## sodium manganese protactinium nitride (NaMnPaN3) [C2/m]
r2SCAN shifted to the HSE06 gap results
RI (λ = 589 nm, ⊥ ab plane): 2.94
refractive index for 589 nm light polarised parallel to the a-axis: 3.33
RI at 589 nm (along b): 3.82

## Pd5Zn intermetallic [C2/m]
DFT (r2SCAN) results
dNN(Pd–Zn): 2.68 Å
smallest palladium–palladium separation d_min: 2.70 Å

## Ti2MnPt intermetallic [P4/mmm]
DFT (r2SCAN) results
total DOS at the Fermi energy calculated with SOC: 0.56 per eV per atom
SOC-corrected cohesive energy: 5.02 eV per atom

## Ag5Zn4 [I4/mmm]
DFT (r2SCAN) results
interband imaginary permittivity ε″ at 0.5 eV: 55
interband imaginary permittivity ε″ at 0.75 eV: 49
interband imaginary permittivity ε″ at 1 eV: 27
interband imaginary permittivity ε″ at 1.25 eV: 9.8
interband imaginary permittivity ε″ at 1.5 eV: 5.9
interband imaginary permittivity ε″ at 2 eV: 6.9